Calculations on Cl1 O4 Sb2 Sc1 (space group P4/mmm, No. 123) with r2SCAN meta-GGA yield a V/N of 15 Å^3/atom.